| formula | symmetry | system | method | remark | result |
|---|---|---|---|---|---|
| bixbyite In2O3 | Ia-3 | Zr on In's site next to a vacancy of In, charge -1, spin 1/2, on the In site with 6 O at a mean 2.18 Å and the In site with 6 O at a mean 2.19 Å, about C1 symmetry, nucleus: Zr with 6 O at 1.97 to 2.26 Å, part of the defect, 5.37 Å from the atom with the most spin | DD-PBE0 on HSE06 geometries | this charge is never the stable one | atomic spin population (Voronoi partitioning) 0.000 electrons |
| AlN | - | hafnium substituting for aluminum neighboring oxygen substituting for nitrogen, charge +1, spin 1/2, about C1 symmetry, nucleus: O with 3 Al at 1.86 to 2.02 Å and 1 Hf at 2.13 Å, part of the defect, 2.13 Å from the atom with the most spin | DD-PBE0 on HSE06 geometries | - | ¹⁷O isotropic hyperfine coupling constant -71.3 MHz; A_dip(¹⁷O) (A∥ = A_iso + 2A_dip) -10.2 MHz; ¹⁷O quadrupole coupling constant -1.51 MHz; atomic spin population (Voronoi partitioning) 0.093 electrons |
| interstitially incorporated Hf in amorphous Ru37Ta37N26 | - | relaxed from the largest voids, mean over sites | RPBE on r2SCAN geometries | the same calculation in r2SCAN missed its lab check; a learned potential made the glass; other atoms move most in some hops; single hops understate the barrier to diffusion | migration barrier of the lowest-energy single hop, relative to its starting site 1.94 eV; E_sol at the TS of the minimum-barrier hop (vs. bulk Hf) 1.26 eV |
| amorphous InZnO_x (In/Zn = 1/5) | - | 78 O atoms, defect-free, quenched sample 3 | DFT-r2SCAN | not checked against measurements; a learned potential made the glass | average initial-state O 1s binding energy shift of the 10 atoms bonded to 2 In and 2 Zn, relative to the average over all O atoms -0.09 eV; average initial-state O 1s binding energy shift of the 3 atoms bonded to 3 In and 1 Zn, relative to the average over all O atoms 0.08 eV; average initial-state O 1s binding energy shift of the 28 atoms bonded to 1 In and 3 Zn, relative to the average over all O atoms 0.10 eV; average initial-state O 1s binding energy shift of the 3 atoms bonded to 1 In and 4 Zn, relative to the average over all O atoms -0.10 eV; mean O 1s core-level binding-energy shift in the initial-state approximation for the 30 sites bonded to 4 Zn, with respect to the mean of all O sites -0.01 eV |
| reaction Rh(EtCp)(chd)* → Rh(cyclo[CH2CHCHCHCHCH])(EtCp)* + H* on Rh(111) precovered with 10.2 H per nm² | - | 1.57 nm² cell, chd: 1,3-cyclohexadiene | harmonic transition-state theory on optB88-vdW//rev-vdW-DF2 | the same calculation in rev-vdW-DF2 missed its lab check on clean surfaces' barriers; any barrier to entering the layer is left out; may be too fast, as any rise to the separated fragments isn't counted | log10(s_r) at 300 °C, with s_r the reactive sticking coefficient without blocking by the layer 0.0 |
| Bi3SbTe6 | R-3m | nitrogen in an interstitial position, an ordered alloy | DFT-HSE06 | this charge state isn't settled | N–Te nearest-neighbour bond length for charge -1 2.05 angstrom |
| bond scission (CH3)3CNH2(a) → CH3C(CH2)(CH3)NH2(a) + H(a) on Ru(0001) with an ethylbenzene adlayer of 1.3 molecules/nm² | - | 1.59 nm² cell, PhEt: ethylbenzene | r2SCAN+rVV10//rev-vdW-DF2 | the same calculation in rev-vdW-DF2 missed its lab check on clean surfaces' barriers | energy barrier for the surface reaction from the adsorbed initial state 0.67 eV |
| (001)-oriented polar orthorhombic HfO2 (space group Pca2_1) between short-circuited (110)-oriented molybdenum electrodes | - | 8 cation planes thick, bcc Mo strained to fit the film, abrupt single-domain model, polarization counted from cubic fluorite, with 1/2 O added and 1/2 H added for each outermost cation at its top interface, polarized toward the top interface | r2SCAN+rVV10 | not checked against measurements | out-of-plane polarization P_z of the film's central structure, evaluated at zero field with cubic fluorite as the reference 53.2 μC/cm2; D (mid-film) 52.8 μC/cm2; perpendicular strain ε_⊥ at the centre of the film, measured from bulk with the same in-plane lattice 0.0 %; mean cation–anion relative polar displacement along the plane normal in the bulk 0.29 angstrom |